First-principles data

gallium zinc oxide (amorphous, 1 Ga per 2 Zn), Zn atom (neighbours O at 1.96, 2.08 and 2.08 Å; nearest metal Zn at 2.75 Å; 1.72 Å from the defect) with the most spin in its sphere at an O vacancy (charge +1; the missing O was bonded to 1 Ga and 2 Zn; nearest metals Zn at 1.7 Å, Ga at 1.9 Å, Zn at 2.5 Å, Zn at 3.4 Å and Zn at 3.4 Å) by LAK on r2SCAN geometries (remark: not checked against measurements; a learned potential made the glass; the isotropic part lacks core polarization; this form is never the stable one in HSE06) → isotropic ⁶⁷Zn hyperfine coupling constant 330 MHz, principal ⁶⁷Zn hyperfine coupling constant of smallest magnitude 320 MHz, ⁶⁷Zn hyperfine coupling Ayy (intermediate-magnitude principal value) 320 MHz, ⁶⁷Zn hyperfine tensor eigenvalue of greatest magnitude 350 MHz
bare W(110), reaction Mo(CO)6 → Mo(CO)5* + CO* at a full inhibitor layer of 2,2,6,6-tetramethyl-3,5-heptanedione (enol) (bound by Hthd → C11H19O2* + ½ H2; 1.3 per nm²), less one molecule per cell,, 1.48 nm² cell by rev-vdW-DF2//r2SCAN+rVV10 (remark: not checked against measurements) → ΔE, separated reactants → adsorbed products -5.18 eV
beta-Si3N4 (space group P63/m), interstitial Au, charge 0, spin 1/2, about C3h symmetry, nucleus: Si with 4 N at 1.73 to 1.77 Å, 2.7 Å from the atom with the most spin, mean of 3 alike by DD-PBE0 on HSE06 geometries → spin-up minus spin-down electron count in the atom's Voronoi cell 0.012 electrons
tBuNH2 adsorbed on bare C54-TiSi2(001), molecular adsorption, coverage 0.64 nm⁻² by r2SCAN+rVV10 (remark: the thin slab distorts; the surface is metastable, as it has a lower form) → closest bonding distance of adsorbate N to surface Ti 2.28 angstrom, largest Δr(C–N) upon adsorption 0.029 angstrom
m-ZrO₂(-111) hydroxylated with 4.5 bridging OH nm⁻², reaction [C5H7O2]* + MoO2Cl2 → Cl* + [C5H7O2]MoO2Cl* at a full inhibitor layer of acetylacetone (enol) (bound by Hacac + OH* → C5H7O2* + H2O; 3.0 per nm²), surface cell area 1.33 nm² by ωB97M-V//r2SCAN+rVV10 (remark: not checked against measurements) → ΔE, separated reactants → adsorbed products -0.60 eV
α-Ga₂O₃ (space group R-3c), As_Ga by HSE06 (remark: the host's gap may be too narrow) → (2+/0) defect level above the top of the valence band 3.50 eV, (2+/0) defect level below the bottom of the conduction band 1.14 eV
the reaction MoO2(acac)2(g) + 2 O2(g) → Mo(s) + 10 CO(g) + 7 H2(g), acac: acetylacetonate by rev-vdW-DF2 (remark: this method missed its lab check, putting depositions too far uphill) → ΔEel for the reaction 7.54 eV, thermodynamic driving force as ΔG of reaction at 200 °C, each gas at 1 bar -3.99 eV, thermodynamic driving force as ΔG of reaction at 300 °C, each gas at 1 bar -5.99 eV, thermodynamic driving force as ΔG of reaction at 400 °C, each gas at 1 bar -7.98 eV
monoclinic HfO2 (space group P21/c), Si on Hf's site next to Zr on Hf's site, charge 0, C1 symmetry, local vibrational mode: the highest of 2, mainly a stretch of O-Si by r2SCAN (remark: its lab check passed, but had no case like this; the structure may be metastable in r2SCAN) → Δω_harm (²⁸Si→³⁰Si at defect Si) -5.2 1/cm, harmonic wavenumber shift Δν for ¹⁸O-for-¹⁶O substitution at one oxygen atom 1.64 Å from the defect's silicon -38.7 1/cm
gas-phase reaction Sn(iPrCp)2 → Sn(iPrCp) + iPrCp by CCSD(T)//PBE0-D3(BJ) (remark: not checked against measurements) → ΔH_diss(298 K) of the bond 279.0 kJ/mol
a single Si adatom on bare CoSi2(111), ending in a Si-Co-Si trilayer by rev-vdW-DF2 (remark: the same calculation in r2SCAN+rVV10 missed its lab check on barriers) → hopping barrier along the easiest diffusion direction 0.570 eV
individual molybdenum atom adsorbed on the (0001) surface of titanium under an equibiaxial compressive strain of 1.5% by RPBE (remark: the same calculation in r2SCAN+rVV10 missed its lab check on metal adatoms; functionals disagree on its spin) → adatom binding energy relative to the free atom (negative = bound) -4.229 eV
an isolated pair of neutral He and Cd atoms, lowest electronic state found, relative to the separate atoms by scalar-relativistic r2SCAN (remark: not checked against measurements) → energy relative to the separated atoms at R = 1.3 Å 6.864 eV, energy relative to the separated atoms at R = 1.4 Å 4.846 eV, energy relative to the separated atoms at R = 1.5 Å 3.490 eV, energy relative to the separated atoms at R = 1.6 Å 2.558 eV, energy relative to the separated atoms at R = 1.8 Å 1.434 eV, energy relative to the separated atoms at R = 2 Å 0.833 eV
gas-phase dissociative ionization e⁻ + ZnEt(OMe) → Zn(OMe) + C2H5⁺ + 2 e⁻ by PBE0-D3(BJ)//ωB97X-D3(BJ) (remark: not checked against measurements) → thermochemical threshold at 0 K 10.98 eV
pristine p(2×2)-reconstructed Si(100) with buckled dimers, F atom (bonded to Si of the surface; one of 3 alike) of reacted SF4 (split into FS (on Si) and 3 × F (on Si)), at a coverage of 0.85/nm² by HSE06 ΔSCF on r2SCAN+rVV10 geometries (remark: its lab check passed, but had no case like this; other products may be lower) → F 1s binding energy (referenced to the vacuum level of the adsorbate-free surface, calibrated to one measured line) 690.26 eV
wurtzite-structure AlN with 6.25% cation-site occupancy by silicon and 2.08% charge-compensating metal-site vacancies, (0001) thin film under -1% biaxial strain, one quasirandom Al₄₄Si₃N₄₈ supercell by LDA (remark: the same calculation in r2SCAN+rVV10 missed its lab check) → electromechanical coupling coefficient k_t² 6.2 %
Ti(CH₃)Br₃ adsorbate on Al-terminated γ-TiAl (110) by rev-vdW-DF2 → maximum C–H bond distance in the adsorbate 1.11 angstrom